{"formula": "zinc-blende AlSb", "lab value": "refractive index = 3.18", "xc": "DFT (PBEsol)", "PBEsol high-frequency refractive index n_∞": 3.60, "lowest momentum-conserving phonon energy for the band-edge transition [meV]": 7.6}